Calculated properties

Task: estimate the r2SCAN shifted to the HSE06 gap result for orthorhombic Au1 K1 O2 (space group Pmmm).
Answer: RI (long-wavelength limit) 2.05, clamped-ion dielectric permittivity ε(∞) 4.22, refractive index n (λ = 589 nm) 2.12, optical anisotropy Δn in the long-wavelength limit 0.528, optical birefringence at 589 nm 0.593 and Abbe number 22

Q: What does r2SCAN+U give for tetragonal Cr1 Hf1 O6 Ti1 (space group P4₂nm)?
A: The m_e* (DOS) is 6.5 m_0, the effective density of states in the conduction band at room temperature is 4.2e+20 cm^-3, the splitting between the lowest CB and the next like-spin CB is 0.00 eV, the exchange splitting between the conduction band minima of the two spin channels is 1.71 eV, the hole effective mass is 1.9 m_0 and the hole DOS effective mass is 1.5 m_0.

Q: What does r2SCAN shifted to the HSE06 gap give for tetragonal Ba1 Bi1 In1 O6 Sr1 (space group P4₂/nnm)?
A: The computed absorption onset relative to the band gap is 0.51 eV, the energy at which direct absorption first reaches 10 per micrometre is 2.75 eV, the coefficient of direct absorption for 589 nm light is 0.059 per μm and the ideal PCE at 0.5 μm absorber thickness (direct transitions only) is 13.6 %.

Q: What does r²SCAN give for tetragonal Al4 La2 Pt3 Ru1 (space group P4̄m2)?
A: The elastic stiffness constant C11 is 177 GPa, the elastic stiffness constant C12 is 109 GPa, the elastic stiffness constant C13 is 96.9 GPa, the elastic stiffness constant C33 is 177 GPa, the elastic stiffness constant C44 is 41.5 GPa and the elastic stiffness constant C66 is 39.8 GPa.

Task: estimate the r²SCAN result for MgRh2Bi (space group P4/mmm).
Answer: mean Bader charge on magnesium atoms 1.62 e, mean Bader charge on rhodium atoms -0.90 e and mean Bader charge on bismuth atoms 0.18 e

Q: What does r2SCAN+rVV10 give for K2LaPaTe4 (space group P2/m)?
A: The number of electrons in occupied 5f states per Pa atom is 1.9, the DOS-weighted average of E − E_F over occupied Pa 5f states is -0.69 eV, the number of electrons in occupied 5s states per Te atom is 1.7, the DOS-weighted average of E − E_F over occupied Te 5s states is -11.56 eV, the number of electrons in occupied 5p states per Te atom is 4.7 and the DOS-weighted average of E − E_F over occupied Te 5p states is -3.18 eV.

Task: estimate the r2SCAN+U result for triclinic F9 O3 V4 (space group P1).
Answer: average electron effective mass 9.00 m_0

Q: What does r²SCAN give for Ru2RhAl3 (space group Cmmm)?
A: The abs. cross section per particle volume (small sphere in water, 400–700 nm) is 21 μm²/μm³ and the abs. cross section per particle volume (small sphere in water, 700–1350 nm) is 9.3 μm²/μm³.